B4P2NSb (space group P3m1) | rSCAN | density of electronic states g(E) within roughly 0.2 eV on either side of the Fermi level: 0.144 states/eV per atom
Ta5Nb4 (space group Fmmm), -2.25% uniaxial strain along [010], other dimensions held | r²SCAN+SOC | density of electronic states g(E) within roughly 0.2 eV on either side of the Fermi level: 1.285 states/eV per atom
Cr8Ru (space group I4/mmm), +3% biaxial strain in the (001) plane | PBEsol | density of electronic states g(E) within roughly 0.2 eV on either side of the Fermi level: 1.065 states/eV per atom | strain energy per atom: 33.37 meV/atom | average in-plane stress (tensile positive): 15.01 GPa
LuPd5Al2 (space group I4/mmm, tetragonal), with the lattice vectors of NpPd5Al2 | MVS | density of electronic states g(E) within roughly 0.2 eV on either side of the Fermi level: 0.275 states/eV per atom